1. ordered Mg0.25Hg0.25Cd0.5Te (space group I-4): WC (remark: doubtful: it includes the strain energy of another functional's geometry) excess enthalpy over a mechanical mixture of I-42d MgCdTe2 and I-42d HgCdTe2 3.581 meV/atom